the intermediate in the aqueous cleavage of the Si-O bond of Si-OH at a bridgehead of the cage Si(OSiH2O)3SiH (a cluster model of SiO2) by acid hydrolysis with H3O⁺, 3 further explicit waters, etchant at 1 mol/L, associative path; at this point: adduct
functional: B3LYP-D4/C-PCM
Si-O bond distance (bond to the leaving group): 1.966 Å

(111) surface of germanium with one H atop every top-layer Ge atom, etch step (*Ge)2GeCl2 + Cl(g) → (*Ge)GeCl3 + *Ge• (Cl• breaking the Ge-Ge back bond; once the site has reacted with 1 HCl), 1.25 nm² supercell
functional: r²SCAN+rVV10
remark: its electronic state is in doubt; without the halogen atom's spin-orbit coupling
change in zero-point energy from the separated reactants to the transition state: 0.01 eV
ΔZPE of reaction (separated reactants → product): 0.01 eV

a-GaZnO (Ga:Zn = 1:5), Zn atom (bonded to 4 O; 2.97 Å from the defect) at interstitial H (charge -1; as a hydroxyl; nearest metals Zn at 2.3 Å, Zn at 2.3 Å, Ga at 2.4 Å, Zn at 2.4 Å and Zn at 2.6 Å)
functional: DFT-r2SCAN
remark: not checked against measurements; a learned potential made the glass; it may ionize in a larger cell; metals trap two of the electrons, and in HSE06 such forms are almost never as stable as charge +1; without the cell's charged background, about 0.2 eV higher per unit of positive charge; with the core hole its sign may differ
initial-state Zn 1s binding energy relative to the average for zinc in the defect-free film: 0.23 eV
initial-state ΔBE(Zn 1s) vs. the same atom without the defect: 0.03 eV

amorphous phase of In-Ga-Zn-O with 1:4:1 cation stoichiometry, In atom (bonded to 5 O; to 6 O without the defect; 3.90 Å from the defect) at an O vacancy holding one H (charge -1; as H on metal; the missing O was bonded to 1 In, 2 Ga and 1 Zn; nearest metals Ga at 1.7 Å, Zn at 2.1 Å, In at 2.3 Å, Ga at 2.6 Å and Ga at 3.4 Å)
functional: LAK on r²SCAN geometries
remark: such values missed their lab check, which had only other elements; a learned potential made the glass; metals trap two of the electrons, and in HSE06 such forms are almost never as stable as charge +1; includes a lasting rearrangement of the glass
quadrupole coupling constant C_Q of ¹¹⁵In: -246 MHz

AlH₂I* → AlH₂* + I* on θ-CuAl₂(101) (Al/Cu-terminated)
functional: optB88-vdW//rev-vdW-DF2
remark: the same calculation in rev-vdW-DF2 missed its lab check; the saddle has no imaginary mode on a rigid slab
activation energy (Ea) relative to the adsorbed reactant state: 0.04 eV
saddle-point energy with respect to the gaseous reactant: -1.54 eV

amorphous InGaZnO₄ quenched at 3 K/ps, O atom (bonded to 1 In, 1 Ga and 1 Zn; 2.80 Å from the defect) at an O vacancy with one H 2.4 Å away (charge -1; as H on metal; the missing O was bonded to 2 Ga and 1 Zn; the metals nearest to the vacant site are Zn at 1.4 Å, Ga at 1.4 Å, Ga at 2.0 Å, Zn at 3.4 Å and Zn at 3.7 Å)
functional: LAK on r²SCAN geometries
remark: such values missed their lab check; a learned potential made the glass; it may ionize in a larger cell; metals trap two of the electrons, and in HSE06 such forms are almost never as stable as charge +1
¹⁷O quadrupole coupling C_Q (eQV_zz/h): 5.06 MHz

GaAs, substitutional platinum impurity at the gallium site, charge 0, spin 3/2, about Td symmetry, nucleus: Pt with 4 As at 2.44 Å, part of the defect and with the most spin
functional: r²SCAN on HSE06 geometries
remark: transition-metal guests' couplings missed their lab check; the ground state is unsure; the orbital term is left out, and may be large; in a test radical the isotropic part was over 25% off the all-electron value
¹⁹⁵Pt dipolar hyperfine constant A_dip (A∥ = A_iso + 2A_dip): 0.00 MHz

bare Ru(0001) surface, band of the rock of CH3 bonded to N (mixed with the antisymmetric N-C stretch of CH3 bonded to N; the 3rd highest in wavenumber of 3 such; 2 modes per cell) at the reacting site before the step SiMe3* → SiMe2* + Me* (earlier: SiMe3(NMe2) dissociates at its bond to NMe2), 1.0 nm² surface cell
functional: DFT-PBEsol
remark: not checked against measurements
absolute IR intensity A per cell (E-field perpendicular to the surface): 0.0 km/mol

ALD surface step HCOOH* + I* → HCOO* + HI* on Mo(110) with 5.3 nm⁻² of preadsorbed I, supercell area of 1.12 nm²
functional: optB88-vdW//rev-vdW-DF2
remark: not checked against measurements; the layer rearranges into a higher form than its reference, and a lower one may exist
reaction energy with each species adsorbed separately: 0.60 eV

gaseous CoCp(CO), name: carbonyl(cyclopentadienyl)cobalt
functional: G0W0@ωB97X-D3(BJ)//ωB97X-D3(BJ)
remark: not checked against measurements
vertical ionization energy from occupied level 1 (counted from the HOMO, degenerate levels as one): 7.6 eV
vertical ionization energy from occupied level 2 (counted from the HOMO, degenerate levels as one): 7.7 eV
vertical ionization energy from occupied level 3 (counted from the HOMO, degenerate levels as one): 7.9 eV
vertical ionization energy from occupied level 4 (counted from the HOMO, degenerate levels as one): 8.1 eV
vertical ionization energy from occupied level 5 (counted from the HOMO, degenerate levels as one): 8.3 eV
vertical ionization energy from occupied level 6 (counted from the HOMO, degenerate levels as one): 8.8 eV

m-HfO₂, substitutional lutetium impurity at the hafnium site adjacent to a substitutional niobium impurity at the hafnium site, charge +1, spin 1/2, about C1 symmetry, nucleus: Hf with 7 O at 2.03 to 2.29 Å, 2.14 Å from the atom with the most spin
functional: DFT-HSE06
remark: the isotropic part lacks core polarization
smallest-magnitude principal value of the ¹⁷⁷Hf hyperfine tensor: -16.8 MHz
¹⁷⁷Hf A-tensor eigenvalue of intermediate magnitude: -17.8 MHz
largest-magnitude principal value of the ¹⁷⁷Hf hyperfine tensor: -19.8 MHz

H interstitial near where Al₂O₃ meets the (110) face of In₀.₅Ga₀.₅As, 0.2 Å into the amorphous Al2O3 from interface 2, the lower (110) face of In0.5Ga0.5As against Al2O3, bonded to 1 As at charge +1, bonded to 1 Al + 1 Ga at charge -1, Fermi level at the VBM of In0.5Ga0.5As, against H2 molecules
functional: DFT-HSE06
remark: one site in one model; not checked against measurements
ΔEf, charge state +1: -0.37 eV

single hafnium atom on the (100) face of tungsten
functional: r²SCAN+rVV10
remark: the slab's magnetism may be an artefact
shortest interatomic distance to W at the equilibrium adsorption site (lowest in energy): 2.73 Å
adatom z coordinate at its ground-state site, with the clean surface's topmost atom at z = 0: 1.58 Å
Bader charge in the ground-state adsorption site: 0.66 e
adatom local spin magnetic moment, magnitude, by Hirshfeld analysis at the energetically most favorable site: 0.02 Bohr magnetons

HfO₂:(Ba,Nb) in the polar Pca2₁ phase, on 3.12% and 6.25% of cation sites respectively, zero stress, single Hf₂₉Nb₂BaO₆₄ SQS, homogeneous polarization switching via the tetragonal phase
functional: r²SCAN+rVV10
cell volume per cation at the saddle point: 33.71 Å^3
computed Eg (at the transition state): 3.65 eV

α-cristobalite SiO₂(101) at a hydroxyl coverage of 4.9 nm⁻² (one OH per silanol Si), reaction O-AlMeCl* + H2O → O-AlMe(OH)* + HCl (co-reactant's ligand exchange; following O-H* + AlMe2Cl → O-AlMeCl* + CH4; the grafted Al is bonded to one O and one OH of the surface), cell area 1.63 nm²
functional: transition-state theory on RPBE//r²SCAN+rVV10
remark: r2SCAN+rVV10 missed its lab check on barriers; a higher saddle may lie on the way
log10 of the reaction rate per free site (s⁻¹) from the gas phase at 1 Torr and 200 °C: -5.4
log10 of the reaction rate per free site (s⁻¹) from the gas phase at 1 Torr and 300 °C: -4.1
log10 of the reaction rate per free site (s⁻¹) from the gas phase at 1 Torr and 400 °C: -3.2
log10 of the rate constant (s⁻¹) for reaction from the adsorbed state at 100 °C: -6.5
log10 of the rate constant (s⁻¹) for reaction from the adsorbed state at 200 °C: -2.5
log10 of the rate constant (s⁻¹) for reaction from the adsorbed state at 300 °C: 0.1

(111) facet of In₂O₃ in the bixbyite structure, hydroxylated to 3.4 bridging OH per nm², C atom (in C5H7O2; bonded to 3 H and C; one of 2 alike) of reacted acetylacetone (enol) (split into C5H7O2 (on In) and H (on O)), areal coverage of 0.56 per square nanometer
functional: r²SCAN ΔSCF on r²SCAN+rVV10 geometries
remark: other products may be lower
C 1s core ionization energy (relative to the vacuum level of the surface with no adsorbate, calibrated using one experimental peak): 289.40 eV

beta-Si₃N₄ (0001) surface, 6.0 NH₂/nm² + 6.0 NH/nm², reaction N-H* + Mn(EtCp)2 → N-Mn(EtCp)* + EtCpH (first ligand exchange), 1.50 nm² supercell
functional: r²SCAN+rVV10
formed Mn-N bond length in the final state (FS): 1.89 Å

cubic Mo₃Al in Pm3̄n, no. 223, unsupported nanowire of diameter 0.56 nm with its axis along [100], made, Al₂Mo₆ per period, 8 atoms in total
functional: DFT-r2SCAN
bond deficit of the ideal cut normalised to the bulk bond count (r_cut = 3.32 Å): 48 %
fraction of undercoordinated atoms in the ideal bulk-cut structure: 100 %

Ge on Si's site with added H near the interface of nitrided SiO2 on the polar faces of 4H-SiC, 3.2 Å into the 4H-SiC from interface 1, the Si face, (0001), of 4H-SiC against nitrided SiO2
functional: TASK
remark: one site in one model; shallow levels aren't counted
equilibrium defect charge at EF − EV = 0, referenced to the 4H-SiC valence band: 1 e
defect charge state with the Fermi level at the conduction band edge of 4H-SiC: -1 e

the reactant complex of the gas-phase protolysis WOCl4 + CH3CH(CH3)OH → WO(CH3CH(CH3)O)Cl3 + HCl, singlet
functional: ωB97X-D3(BJ)
d(H–Cl) for the bond formed by the reaction: 2.83 Å
MBO(H–Cl) for the bond formed during the reaction: 0.00

hexagonal MoP in P6̄m2, no. 187, vacancy-assisted palladium migration, occupying the Mo lattice site, associated with a missing Mo atom
functional: PBEsol on r²SCAN geometries
remark: not checked against measurements; a structure wasn't relaxed in its final electronic state; an upper bound; activation energies built on it missed their lab check
migration barrier within the (001) plane: 4.06 eV
upper-bound activation energy for migration in three dimensions: 5.58 eV
highest saddle-point energy for solute jumps, relative to the most stable solute–vacancy pair: 0.88 eV

cubic Ir in Fm3̄m, no. 225, molybdenum impurity atom on the (111) facet, Mo adatom in a terrace hcp hollow of the unreconstructed stepped (332) surface, 12.5 Å terraces separated by close-packed B steps with triangular microfacets, one adatom per 8.1 Å of step
functional: DFT-PBEsol
height h above the ideal (unrelaxed) terrace: 1.67 Å
d_min(Mo-Ir): 2.35 Å

vacancy-compensated Tm-doped Pca2₁ HfO₂, Tm on 12.5% of cation sites and vacancies on 3.12% of O sites, stress-free boundary conditions, one quasirandom Hf₂₈Tm₄O₆₂ simulation cell, whole-cell polarization switching that swaps polar and spacer layers
functional: r²SCAN+rVV10
remark: this method missed its lab check; real films switch at far lower fields
intrinsic coercive field from the maximum slope of the switching path, forward: 9.2 MV/cm
intrinsic coercive field from max. dE/dP along the path, backward switching: 4.4 MV/cm

gas-phase protolysis Pt(MeCp)(CH3)3 + CH3C(O)OH → Pt(CH3C(O)O)(CH3)3 + MeCpH, MeCpH: 1-methylcyclopentadiene
functional: ωB97X-D3(BJ)
interatomic distance R(Pt-O) of the newly created bond in the first product: 2.21 Å
Mayer bond order of the new Pt-O bond in the first product: 0.64
Hirshfeld atomic charge of platinum in product 1: 0.57 e
interatomic distance R(H-C) of the newly created bond in the second product: 1.11 Å
MBO(H–C) for the new bond in the second product: 0.92

cubic Y₂O₃, interstitial hydrogen atom, spin-polarized, total moment 0 μB at charge state +1 and 1 μB at charge state 0
functional: HISS + one-dimensional multiphonon theory with HSE06 coupling
remark: one charge is never the lowest (negative U); from an extrapolated curve; such values missed their lab check badly, and real capture can be far faster
σn (direct multiphonon, 300 K, q = +1): 2.6e-14 cm²

clean InAs(110), reaction AsH3(g) → AsH2* + H* (dissociative adsorption; AsH2 goes to the In atom and H to the As atom) at two bonded surface atoms (bare In and bare As), 1.57 nm² cell
functional: HSE06-D3(BJ)//r²SCAN+rVV10
remark: not checked against measurements
binding energy before reaction (negative if bound): -0.75 eV
reaction energy relative to the separated reactants: -0.87 eV

antiferrodistortive SrTiO₃, substitutional chromium impurity at the titanium site, spin-polarized, total moment 1 μB at charge state +1 and 2 μB at charge state 0
functional: HISS
remark: depends on the cell's size; may include a distortion of the host itself
generalised configuration coordinate offset ΔQ between the +1 and 0 charge states: 2.96 amu^½ Å
max. atomic displacement, +1/0: 0.24 Å

a-GaZnO (Ga:Zn = 5:1), O atom (bonded to 1 Ga and 2 Zn; 3.05 Å from the defect) at interstitial H (charge +1; as a hydroxyl; nearest metals Ga at 2.3 Å, Ga at 2.5 Å, Zn at 2.6 Å, Ga at 2.6 Å and Zn at 3.1 Å)
functional: DFT-r2SCAN
remark: such values missed their lab check; a learned potential made the glass
¹⁷O quadrupole coupling C_Q (eQV_zz/h): 6.08 MHz
EFG asymmetry parameter η: 0.28

AlAs (F-43m) at a substitutional Se doping level of 6.8×10²⁰ cm⁻³ (As-site dopant fraction x = 3.12%), neutral dopants in a periodic supercell, undoped r2SCAN lattice parameters, without SOC
functional: LAK on r²SCAN geometries
remark: not checked against measurements
v_doped/v_undoped (band velocity at the Fermi surface, supercell folding corrected): 0.99
retained spectral weight (unfolded band, Fermi surface): 93 %
Se-projected weight of the band at EF: 3.5 %
wavefunction weight of the undoped band on the replaced atom at kF: 1.3 %

the aqueous cleavage of the Si-Si bond of SiF3-Si(SiH3)(GeH3)2 (a cluster model of SiGe) by OH⁻, 3 further explicit waters, etchant at 1 mol/L, associative path
functional: B3LYP-D4/C-PCM
remark: this method missed its lab check
free energy difference at 25 °C between the two points that fix the ωB97M-V barrier (upper minus lower): 48.7 kJ mol⁻¹

Nb at an Ti site in a-Ru₅₀Ti₅₀, averaged over sites
functional: PBEsol on r²SCAN geometries
remark: not checked against measurements; a learned potential made the glass; only 1 site gave a value; sites were chosen for an easy hop of the host's atom
energy gained on bringing a Ti vacancy from far away to a neighbouring site: -0.05 eV
migration barrier into a neighboring Ti vacancy: 1.07 eV

the gas-phase reaction Ru(cyclo[CHCHCHCHN])(EtCp) + Si(CH3)(OSiH3)3 → Ru(cyclo[CHCHCHCHN])(CH3) + Si(OSiH3)3(cyclo[C(CH2CH3)CHCHCHCH]), second reactant: a molecular model of a methyl; surface modeled: a low-k organosilicate
functional: transition-state theory with Eckart tunneling on ωB97M-V//ωB97X-D3(BJ)
remark: not checked against measurements
decadic logarithm of the reaction rate constant in cm³ per molecule per second at 100 °C in the high-pressure limit: -60.9
decadic logarithm of the reaction rate constant in cm³ per molecule per second at 200 °C in the high-pressure limit: -51.7
decadic logarithm of the reaction rate constant in cm³ per molecule per second at 300 °C in the high-pressure limit: -45.7
decadic logarithm of the reaction rate constant in cm³ per molecule per second at 400 °C in the high-pressure limit: -41.4